Calculated properties

[DD-PBE0 on HSE06 geometries] 4H-silicon carbide in P63mc, (As(Si) + O(i)) complex, 4H polytype, charge 0, spin 1/2, on the quasi-cubic site of Si, about C1 symmetry, nucleus: Si with 4 C at 1.88 to 1.89 Å, 2.73 Å from the atom with the most spin (remark: this charge is never the stable one; probably depends on the cell's size; rough, as it's sensitive to the k-mesh; the isotropic part lacks core polarization): isotropic ²⁹Si hyperfine coupling a = -27.0 MHz, axial ²⁹Si hyperfine coupling b (A∥ = a + 2b) = -1.80 MHz
[r²SCAN] amorphous InGaZnO4, Zn atom (bonded to 4 O; 2.43 Å from the defect) at interstitial H (charge +1; as a hydroxyl; nearest metals Zn at 2.4 Å, In at 2.7 Å, In at 2.9 Å, Zn at 2.9 Å and In at 2.9 Å) (remark: such values missed their lab check; a learned potential made the glass; includes a lasting rearrangement of the glass): quadrupole coupling C_Q of ⁶⁷Zn = 9.9 MHz, field-gradient asymmetry η = 0.61